First-principles data

Formula & Symmetry & Case & Functional & Calculated E_gap [eV] & observed \\
\hline
Zr8NiPtAl2 & P422 & - & HSE & 0.00 & - \\
HfNbSi₂C₄ & Pm, no. 6 & SL with (m, n) = (1, 1) & optB86b-vdW & 0.00 & - \\
Fe4MnCoPt4Ni2 & P4mm & 1 + 1 superlattice & r²SCAN & 0.00 & - \\
MnAl2Ge & P63/mmc & - & r²SCAN & 0.00 & - \\
ZrNiGe & Pnma, no. 62 & - & HSE & 0.00 & - \\
FeCo2Ni2 & P4/m & 1 + 1 superlattice & AM05+SOC & 0.00 & - \\
GaSe & - & two-dimensional (2D) nanosheet & HSE06+D3 & 2.78 & - \\
TlAlPAs & Pmm2 & - & MS2 & 0.37 & - \\
rhombohedral MoB₂ & - & - & LDA & 0.00 & MoB2 (phase not stated): band gap = 0 eV (a metal, no gap) \\
Zn₂TeSe & I4̄2d, no. 122 & - & HSE & 2.14 & ZnSe0.5Te0.5 (alloy, F-43m): band gap = 2.12 eV \\
NbVRe₂B₄ & Amm2, no. 38 & - & GGA-PBEsol & 0.00 & - \\
Ca₃MgN & Pm3̄m, no. 221 & - & LDA & 0.00 & - \\
HfScGa₄ & Pmmm, no. 47 & SL with (m, n) = (1, 1) & TM & 0.00 & - \\
Au₃PdIn & P3m1, no. 156 & - & r²SCAN & 0.00 & - \\
LiYCu₂P₂ & P3̄m1, no. 164 & - & SCAN & 0.00 & - \\
SrCaO₂ & R3̄m, no. 166 & SL with (m, n) = (1, 1) & evGW0@PBEsol & 5.67 & - \\